DFT results

BaSrPdO3 (space group C2/m) / HSE06 + SOC / thermoelectric power of the undoped crystal at 900 K with density-of-states scattering -1088 uV/K
Ag2HgSnSe2S2 (space group Fmm2) / HSE06 + SOC / thermoelectric power of the undoped crystal at 300 K with density-of-states scattering -1001 uV/K / thermoelectric power of the undoped crystal at 600 K with density-of-states scattering -494 uV/K / thermoelectric power of the undoped crystal at 900 K with density-of-states scattering -317 uV/K
La2Zr2O5Se2 (space group I4/mmm) / r2SCAN + SOC / thermoelectric power of the undoped crystal at 900 K with density-of-states scattering 451 uV/K
tetragonal LaBiOS2 / HSE06 + SOC / thermoelectric power of the undoped crystal at 300 K with density-of-states scattering -541 uV/K
BaMg5Si3 (space group Cmcm) / r2SCAN + SOC (remark: The undoped crystal's own electrons and holes change the coefficient by 10 μV/K or more up to 10¹⁹ per cm³ at 300 K, up to 10²⁰ at 600 K and up to 10²⁰ at 900 K, and the second set's often at heavier doping and lower temperature too. Those values, of which some even have their sign reversed, hang on the overlap, and on giving electrons and holes the same relaxation time. r2SCAN can close a real gap. HSE06 gives these bands a gap of 0.07 eV) / thermoelectric power of the undoped crystal at 600 K with density-of-states scattering -9 uV/K
CdGa4As4Se (space group R3m) / r2SCAN + SOC (remark: The undoped crystal's own electrons and holes change the coefficient by 10 μV/K or more up to 10¹⁸ per cm³ at 900 K, and the second set's often at heavier doping and lower temperature too. Those values hang on the gap, and on giving electrons and holes the same relaxation time. r2SCAN usually makes a gap too narrow. HSE06 gives these bands a gap of 1.04 eV) / thermoelectric power of the undoped crystal at 300 K with density-of-states scattering -1075 uV/K
K2CdPb (space group Cmcm) / r2SCAN + SOC (remark: The undoped crystal's own electrons and holes change the coefficient by 10 μV/K or more up to 10¹⁸ per cm³ at 300 K, up to 10¹⁹ at 600 K and up to 10²⁰ at 900 K, and the second set's often at heavier doping and lower temperature too. Those values hang on the gap, and on giving electrons and holes the same relaxation time. r2SCAN usually makes a gap too narrow. HSE06 gives these bands a gap of 0.36 eV) / thermoelectric power of the undoped crystal at 300 K with density-of-states scattering -384 uV/K / thermoelectric power of the undoped crystal at 600 K with density-of-states scattering -233 uV/K
zirconium diphosphide (space group Pnma) / r2SCAN + SOC (remark: The undoped crystal's own electrons and holes change the coefficient by 10 μV/K or more up to 10²¹ per cm³ at 300 K, up to 10²¹ at 600 K and up to 10²¹ at 900 K, and the second set's often at heavier doping and lower temperature too. Those values, of which some even have their sign reversed, hang on the overlap, and on giving electrons and holes the same relaxation time. r2SCAN can close a real gap. HSE06 gives these bands no gap) / thermoelectric power of the undoped crystal at 300 K with density-of-states scattering 10 uV/K
InSbTe2 (space group R3m) / r2SCAN + SOC (remark: The undoped crystal's own electrons and holes change the coefficient by 10 μV/K or more up to 10²⁰ per cm³ at 300 K, up to 10²⁰ at 600 K and up to 10²⁰ at 900 K, and the second set's often at heavier doping and lower temperature too. Those values hang on the overlap, and on giving electrons and holes the same relaxation time. r2SCAN can close a real gap. HSE06 gives these bands no gap) / thermoelectric power of the undoped crystal at 900 K with density-of-states scattering -1 uV/K
cesium bismuth bromide perovskite / r2SCAN + SOC / thermoelectric power of the undoped crystal at 900 K with density-of-states scattering -744 uV/K
Ba2PdF6 (space group Cmce) / r2SCAN + SOC (remark: The holes are so heavy that they may hop rather than move in bands, which the calculation assumes) / thermoelectric power of the undoped crystal at 900 K with density-of-states scattering -251 uV/K
K4UO5 (space group P-1) / r2SCAN + SOC (remark: The holes are so heavy that they may hop rather than move in bands, which the calculation assumes) / thermoelectric power of the undoped crystal at 900 K with density-of-states scattering 1211 uV/K
LiB6C (space group Amm2) / HSE06 + SOC / thermoelectric power of the undoped crystal at 900 K with density-of-states scattering -775 uV/K
Cu2GeO3 (space group Cc) / HSE06 + SOC / thermoelectric power of the undoped crystal at 900 K with density-of-states scattering -857 uV/K
orthorhombic antimony selenide / HSE06 + SOC / thermoelectric power of the undoped crystal at 600 K with density-of-states scattering -878 uV/K
Th2B2C3 (space group Pnnm) / HSE06 + SOC / thermoelectric power of the undoped crystal at 300 K with density-of-states scattering -9 uV/K